First-principles data

PBEsol predicts that supported Re_4 cluster on bare β-phase Si₃N₄(0001) (lowest form found, unreacted with the surface) (remark: the same calculation in r2SCAN+rVV10 missed its lab check; the program warned about an electronic state; the surface is metastable, as it has a lower form) has a −E_form per atom of the adsorbed cluster, relative to isolated adatoms (positive = stable) of 0.77 eV, a ΔE for detaching one adatom to infinite separation on the surface of 0.19 eV, an E/atom above the bulk metal of 1.68 eV and an energy released per atom on forming the adsorbed cluster from free gas-phase atoms (positive if exothermic) of 7.11 eV.